DFT results

Measurements on Ti2FeRu3Rh2B2 (P4/mbm) find a saturation moment per atom of 0.17 μB (5 K, at 7 T). Calculations on Ti$_2$FeRu$_3$Rh$_2$B$_2$ (P2/m, No. 10) with DFT-r2SCAN yield a maximum local magnetic moment of 3.32 μ_B, a μ$_{0M}$ of 0.03 T, a magnitude of the spin polarization at the Fermi level of 6 % and an E(lowest non-FM order) − E(FM) of -26 meV per magnetic atom.
Calculations on Cr$_5$Te$_4$Se$_4$ (C2/m, No. 12) with DFT-r2SCAN yield a maximum local magnetic moment of 3.20 μ_B, a μ$_{0M}$ of 0.56 T, a magnitude of the spin polarization at the Fermi level of 57 % and an E(lowest non-FM order) − E(FM) of 19 meV per magnetic atom.